First-principles data

DFT-HSE06 gives In4Ga6ScAlN12 in Cm, No. 8 (remark: doubtful: it includes the strain energy of another functional's geometry) an alloy formation enthalpy from the Pm parent compounds In2Ga3AlN6 and In2Ga3ScN6 of 0.946 meV atom⁻¹.